Hf<sub>2</sub>Ti<sub>2</sub>AlN<sub>3</sub> (space group P6<sub>3</sub>/mmc, #194), ε<sub>biax</sub> = +1% in the (0001) plane; DFT (r2SCAN); density of states within about 0.4 eV of the Fermi level: 0.279 states/eV per atom; energy relative to the unstrained cell: 3.010 meV/atom; mean in-plane stress, positive in tension: 3.870 GPa
TaS<sub>2</sub> (space group Pa-3, #205); DFT (r2SCAN); density of states within about 0.4 eV of the Fermi level: 0.811 states/eV per atom
AgCuAs2Se2 (space group Pmn21), on the lattice of AgCuAs2S2; r2SCAN+D4; density of states within about 0.4 eV of the Fermi level: 0.106 states/eV per atom
MgFe<sub>3</sub>Se<sub>4</sub> (space group P-4m2, #115), spin polarization neglected; rev-vdW-DF2; density of states within about 0.4 eV of the Fermi level: 1.060 states/eV per atom; energy relative to the ferromagnetic start: 172.6 meV per Fe atom